DFT results

[r²SCAN+rVV10] amorphous Al2O3 with 7.2 OH per nm², full inhibitor layer of 1-hexyne (bound by BuCCH + H* → C6H11*), 1.11 nm² cell, 3.6 molecules per nm² (remark: one patch of a glass that a learned potential made; sensitive to the site; the slab has a lower form; this layer may not form): slab E_HOMO (vacuum level = 0) = -4.96 eV, lowest unoccupied level of the slab relative to vacuum = -2.23 eV